Calculated properties

[DFT (r2SCAN)] Re [P63/mmc], F trapped at a vacancy, F next to 3 Re: minimum F-Re distance = 2.14 angstrom, distance from F to the nearest ideal Re lattice site (vacant) = 0.93 angstrom